Sr substituting for Ba (site 2 of 2) in 9R-BaRuO3 in R-3m (1 in 6) was studied in AM05, where its density of states N(E) averaged over approximately E$_{F}$ ± 0.4 eV equals 0.601 states/eV per atom.
A $\mathrm{Ni_{Au}}$ center (site 5 of 6) in LaAu$_{10}$Ag$_{2}$ in P$\bar{1}$ (site fraction 1/20) was studied in PBEsol, where its density of states N(E) averaged over approximately E$_{F}$ ± 0.4 eV equals 0.359 states/eV per atom.